Calculated properties

At the PBEsol level, VFeCoNi (space group Pmmm) (constrained to the VFeCoAg lattice) (remark: doubtful) shows a local orbital moment on the most magnetic species of 0.058 μ_B.

At the r²SCAN level, Co₄Ga (space group I4/m) (-2.4% biaxial strain parallel to (001)) (remark: doubtful) shows a local orbital moment on the most magnetic species of 0.065 μ_B, a strain energy of 8.688 meV per atom and an average in-plane normal stress (+ tensile, − compressive) of -5.662 GPa.

According to LDA, Co3Pd5 (space group P4/mmm) has a local orbital moment on the most magnetic species of 0.093 μ_B, a ν_VRH of 0.312, a longitudinal sound velocity vl (polycrystalline) of 5.637 km/s, an aggregate shear-wave velocity VS of 2.946 km/s and a Debye temperature from elastic constants of 419.7 K.

At the LDA level, FeNi₃ (space group I4/mmm) shows a local orbital moment on the most magnetic species of 0.065 μ_B.

At the LDA level, MnPt₃Ni₄ (space group P4/mmm) (remark: not the ground state; doubtful: the cell isn't fully relaxed) shows a local orbital moment on the most magnetic species of 0.011 μ_B, a ν_VRH of 0.221, a longitudinal sound velocity vl (polycrystalline) of 4.261 km/s, an aggregate shear-wave velocity VS of 2.549 km/s and a Debye temperature from elastic constants of 366.3 K.

According to PBEsol, Fe2CoGe (space group F-43m) (-2% biaxial strain in the (110) plane) has a local orbital moment on the most magnetic species of 0.033 μ_B, a strain energy of 12.34 meV per atom and an average in-plane normal stress (+ tensile, − compressive) of -9.141 GPa.

At the PBEsol level, Heusler MnCo2Sb (space group Fm-3m) shows a local orbital moment on the most magnetic species of 0.020 μ_B.

At the PBEsol level, Heusler-type Mn₃Si (-0.5% biaxial strain parallel to (001)) (remark: doubtful) shows a local orbital moment on the most magnetic species of 0.011 μ_B, a strain energy of 0.597 meV per atom and an average in-plane normal stress (+ tensile, − compressive) of -1.487 GPa.

According to PBEsol, NiRhPdGa (space group F-43m) (+2% biaxial strain parallel to (001)) has a local orbital moment on the most magnetic species of 0.073 μ_B, a strain energy of 3.268 meV per atom and an average in-plane normal stress (+ tensile, − compressive) of 2.133 GPa.

According to PBEsol, MgMnSi (space group P4/nmm) has a local orbital moment on the most magnetic species of 0.024 μ_B, a ν_VRH of 0.266, a longitudinal sound velocity vl (polycrystalline) of 6.734 km/s, an aggregate shear-wave velocity VS of 3.800 km/s and a Debye temperature from elastic constants of 509.1 K.

According to r²SCAN, BaCo₂Ge (space group P6₃/mmc) (remark: doubtful) has a local orbital moment on the most magnetic species of 0.057 μ_B.

According to r²SCAN, CoIr₂In₃ (space group P-3m1) (constrained to the CoNi₂In₃ lattice) (remark: doubtful) has a local orbital moment on the most magnetic species of 0.036 μ_B.

According to r²SCAN, NbCo₄Pt (space group F-43m) (-1.5% biaxial strain parallel to (001)) (remark: doubtful) has a local orbital moment on the most magnetic species of 0.041 μ_B, a strain energy of 5.978 meV per atom and an average in-plane normal stress (+ tensile, − compressive) of -5.216 GPa.

According to PBEsol, Ni₂Cu (space group P-3m1) has a local orbital moment on the most magnetic species of 0.039 μ_B.

According to LDA, B2 NiMn ((001) plane strained biaxially by +1%, remaining dimensions unchanged) has a local orbital moment on the most magnetic species of 0.014 μ_B, a strain energy of 2.463 meV per atom and an average in-plane normal stress (+ tensile, − compressive) of 3.778 GPa.

According to rVV10, Fe6Co (space group R-3m) has a local orbital moment on the most magnetic species of 0.049 μ_B, a ν_VRH of 0.293, a longitudinal sound velocity vl (polycrystalline) of 6.135 km/s, an aggregate shear-wave velocity VS of 3.322 km/s and a Debye temperature from elastic constants of 487.6 K.

According to rVV10, Mn2Rh3Ge (space group P-3m1) has a local orbital moment on the most magnetic species of 0.027 μ_B, a ν_VRH of 0.304, a longitudinal sound velocity vl (polycrystalline) of 5.567 km/s, an aggregate shear-wave velocity VS of 2.951 km/s and a Debye temperature from elastic constants of 404.7 K.

According to r2SCAN+rVV10, MnFe₂B₄ (space group Immm) (remark: doubtful) has a local orbital moment on the most magnetic species of -0.008 μ_B.

At the LDA level, Ni7Si (space group P-6m2) shows a local orbital moment on the most magnetic species of 0.019 μ_B, a ν_VRH of 0.345, a longitudinal sound velocity vl (polycrystalline) of 6.440 km/s, an aggregate shear-wave velocity VS of 3.136 km/s and a Debye temperature from elastic constants of 486.0 K.

According to PBEsol, bcc Fe (under uniaxial strain of -2.4% in the [111] direction) has a local orbital moment on the most magnetic species of 0.044 μ_B, a strain energy of 7.668 meV per atom and an axial stress under uniaxial loading (tensile positive) of -9.495 GPa.

At the LDA level, MnRhCoGe (space group F-43m) (under uniaxial strain of +2% in the [111] direction) shows a local orbital moment on the most magnetic species of 0.019 μ_B, a strain energy of 3.985 meV per atom and an axial stress under uniaxial loading (tensile positive) of 5.112 GPa.

According to optPBE-vdW, Co₃Zn (space group R-3m) has a local orbital moment on the most magnetic species of 0.082 μ_B.

According to PBEsol, MnNi3Al2 (space group P4/mmm) has a local orbital moment on the most magnetic species of 0.012 μ_B and a ν_VRH of 0.340.

At the LDA level, MnCoFe₂ (space group P4/mmm) shows a local orbital moment on the most magnetic species of 0.057 μ_B.